Calculated properties

Task: estimate the a mean-field microkinetic model on rev-vdW-DF2 (worse than guessing on published processes) result for TiAl growth by thermal ALD from alternating pulses of Ti(C6H6)2 (first) and Al(C2H5)3 (second) on a γ-TiAl(110) substrate with Al termination (doses: 10 Pa for 2 s then 100 Pa for 10 s, with 5 s purges) (remark: this model missed its lab check; the model has no sink for the precursor's carbon, so any that stays limits growth; saturation is unsure, as dense layers rebuild the surface; no growth of TiAl, with solid TiC favoured; that may be false, as this functional puts deposition too far uphill).
Answer: net growth per cycle (GPC) of Al at 100 °C 0.00 atoms/nm² and net growth per cycle (GPC) of Ti at 100 °C 0.00 atoms/nm²

Q: What does a mean-field microkinetic model on r2SCAN+rVV10//rev-vdW-DF2 (worse than guessing on published processes) give for thermal ALD of RuAl on Al-terminated RuAl(100) from Ru(acac)3, then Al(CH3CH(CH2)CH3)3 (doses: 10 Pa for 2 s then 100 Pa for 10 s, with 5 s purges, acac: acetylacetonate) (remark: this model missed its lab check; the model has no sink for the precursor's carbon, so any that stays limits growth; saturation is unsure, as dense layers rebuild the surface; no growth of RuAl, with solid C favoured; that may be false, as this functional puts deposition too far uphill; the co-reactant alone keeps depositing its own metal)?
A: The net growth per cycle (GPC) of Al at 100 °C is 0.00 atoms/nm² and the net growth per cycle (GPC) of Ru at 100 °C is 0.00 atoms/nm².

Q: What does a mean-field microkinetic model on RPBE//rev-vdW-DF2 (worse than guessing on published processes) give for thermal ALD of IrAl on Al/Ir-terminated IrAl(110) from Ir(C2H4)2Cp, then AlH3(N(CH3)3) (doses: 10 Pa for 2 s then 100 Pa for 10 s, with 5 s purges) (remark: this model missed its lab check; the model has no sink for the precursor's carbon, so any that stays limits growth; the cycles deposit an excess of the co-reactant's metal, with solid AlN favoured; the co-reactant alone keeps depositing its own metal)?
A: The net growth per cycle (GPC) of Al at 400 °C is 6.4e+06 atoms/nm² and the net growth per cycle (GPC) of Ir at 400 °C is 0.00 atoms/nm².

Q: What does a mean-field microkinetic model on rev-vdW-DF2 (worse than guessing on published processes) give for thermal ALD of RhAl on Al/Rh-terminated RhAl(110) from Rh(Me-amd)(CO)2, then AlCl3, then H2 (doses: 10 Pa for 2 s then 100 Pa for 10 s then 100 Pa for 10 s, with 5 s purges, Me-amd: N,N'-dimethylacetamidinate) (remark: this model missed its lab check; growth from the precursor alone may be false; the precursor already loosens a ligand as it lands; the model has no sink for the precursor's carbon, so any that stays limits growth; by-products leave only because the model's crowding weakens their binding; unlimited, CVD-like growth from an endless supply of gas, off the film's composition, with solid C favoured)?
A: The net growth per cycle (GPC) of Al at 100 °C is 0.00 atoms/nm², the net growth per cycle (GPC) of Rh at 100 °C is 2.0 atoms/nm², the net growth per cycle (GPC) of Al at 200 °C is 0.72 atoms/nm², the net growth per cycle (GPC) of Rh at 200 °C is 580 atoms/nm², the net growth per cycle (GPC) of Al at 300 °C is 1.6 atoms/nm² and the net growth per cycle (GPC) of Rh at 300 °C is 20000 atoms/nm².

Task: estimate the a mean-field microkinetic model on r2SCAN+rVV10//rev-vdW-DF2 (worse than guessing on published processes) result for thermal ALD of CoAl on Al/Co-terminated CoAl(110) from Co(acac)3, then AlH3(N(CH3)3) (doses: 10 Pa for 2 s then 100 Pa for 10 s, with 5 s purges, acac: acetylacetonate) (remark: this model missed its lab check; the model has no sink for the precursor's carbon, so any that stays limits growth; the slab's lower magnetic state isn't used; the cycles deposit an excess of the co-reactant's metal, with solid Al2O3 favoured; the co-reactant alone keeps depositing its own metal).
Answer: net growth per cycle (GPC) of Al at 100 °C 46000 atoms/nm², net growth per cycle (GPC) of Co at 100 °C 0.00 atoms/nm², net growth per cycle (GPC) of Al at 200 °C 4.3e+06 atoms/nm², net growth per cycle (GPC) of Co at 200 °C 0.00 atoms/nm², net growth per cycle (GPC) of Al at 300 °C 17000 atoms/nm² and net growth per cycle (GPC) of Co at 300 °C 0.00 atoms/nm²

Task: estimate the a mean-field microkinetic model on RPBE//rev-vdW-DF2 (worse than guessing on published processes) result for Al3Ti growth on the Al-terminated Al3Ti(110) surface by thermal ALD with sequential pulses of Ti(CH3CH(CH3)O)4 and then Al(C2H5)3 (doses: 10 Pa for 2 s then 100 Pa for 10 s, with 5 s purges) (remark: this model missed its lab check; the model has no sink for the precursor's carbon, so any that stays limits growth; saturation is unsure, as dense layers rebuild the surface; no growth of Al3Ti; that may be false, as this functional puts deposition too far uphill).
Answer: net growth per cycle (GPC) of Al at 200 °C 0.00 atoms/nm² and net growth per cycle (GPC) of Ti at 200 °C 0.00 atoms/nm²

Task: estimate the a mean-field microkinetic model on r2SCAN+rVV10//rev-vdW-DF2 (worse than guessing on published processes) result for Al3Ta growth by thermal ALD on the aluminum-terminated (110) surface of Al3Ta with Ta((CH3)3CN)(N(CH3)2)3 as the first precursor and Al(CH3)3 as the second (doses: 10 Pa for 2 s then 100 Pa for 10 s, with 5 s purges) (remark: this model missed its lab check; growth from the precursor alone may be false; the model has no sink for the precursor's carbon, so any that stays limits growth; no growth of Al3Ta, with solid TaC favoured; that may be false, as this functional puts deposition too far uphill).
Answer: net growth per cycle (GPC) of Al at 100 °C 0.00 atoms/nm² and net growth per cycle (GPC) of Ta at 100 °C 0.00 atoms/nm²

Task: estimate the a mean-field microkinetic model on RPBE//rev-vdW-DF2 (worse than guessing on published processes) result for thermal ALD of NiAl on Al/Ni-terminated NiAl(110) from NiCp(NO), then Al(N(CH3)2)3, then H2 (doses: 10 Pa for 2 s then 100 Pa for 10 s then 100 Pa for 10 s, with 5 s purges) (remark: this model missed its lab check; the model has no sink for the precursor's carbon, so any that stays limits growth; saturation is unsure, as dense layers rebuild the surface; no growth of NiAl, with solid AlN favoured; that may be false, as this functional puts deposition too far uphill).
Answer: net growth per cycle (GPC) of Al at 200 °C 0.00 atoms/nm² and net growth per cycle (GPC) of Ni at 200 °C 0.00 atoms/nm²